Calculated properties

[GGA-PBE] Hf3Rh3Si2Ge (#174) (remark: doubtful: the cell and its end members may not have kept one structure): ΔH_mix relative to HfRhGe (P-62m) and HfRhSi (P-62m) = -8.895 meV atom⁻¹